[PBEsol] Co3NiSi8 [Cmmm], at 5 GPa: distance from nickel to the furthest atom in its first coordination sphere = 2.312 angstrom, ΔV/V = -2.466 %
[PBE] Fe-Pt-Ni compound Fe2Pt3Ni3 [Cmmm, #65], at 10 GPa: distance from nickel to the furthest atom in its first coordination sphere = 2.761 angstrom, ΔV/V = -4.261 %
[PBEsol] Ni-Cu-Sn compound Ni3Cu3Sn2 [Pm, #6], +1.5% uniaxial strain along [001]: distance from nickel to the furthest atom in its first coordination sphere = 2.851 angstrom, mean transverse strain ε_trans = -0.502 %
[PBEsol] CoNi3Si4 (cobalt nickel silicide) [Pm, #6], +3% biaxial strain in the (100) plane: distance from nickel to the furthest atom in its first coordination sphere = 2.802 angstrom, εzz (z normal to the (100) plane) = -2.651 %
[PBE] Ru-Co-Ni-Al compound RuCoNi3Al5 [Amm2, #38], -1.5% uniaxial strain along [010]: distance from nickel to the furthest atom in its first coordination sphere = 2.999 angstrom, mean transverse strain ε_trans = 0.428 %
[PBE] PtNi3Si4 [Pm], -0.5% biaxial strain in the (100) plane: distance from nickel to the furthest atom in its first coordination sphere = 2.779 angstrom, εzz (z normal to the (100) plane) = 0.408 %
[PBEsol] Mn-Fe-Pd-Ni compound MnFePdNi5 [Immm, #71], +1.2% biaxial strain in the (010) plane: distance from nickel to the furthest atom in its first coordination sphere = 2.559 angstrom, εzz (z normal to the (010) plane) = -0.780 %
[PBEsol] MnNiF4 [Cmmm], -2% biaxial strain in the (001) plane: distance from nickel to the furthest atom in its first coordination sphere = 2.037 angstrom, εzz (z normal to the (001) plane) = 2.013 %
[PBEsol] Ni2Pt2GeSi3 [Pm, #6], at 5 GPa: distance from nickel to the furthest atom in its first coordination sphere = 2.884 angstrom, ΔV/V = -2.543 %
[PBEsol] ordered NiGe0.5Si0.5 [P21, #4], -2.4% biaxial strain in the (001) plane: distance from nickel to the furthest atom in its first coordination sphere = 3.008 angstrom, εzz (z normal to the (001) plane) = 4.151 %
[PBEsol] La2NiO4 (lanthanum nickel oxide) [Fmmm, #69]: distance from nickel to the furthest atom in its first coordination sphere = 1.913 angstrom
[PBEsol] MnP-type nickel monosilicide [Pnma, #62], -0.8% biaxial strain in the (010) plane: distance from nickel to the furthest atom in its first coordination sphere = 2.649 angstrom, εzz (z normal to the (010) plane) = 1.040 %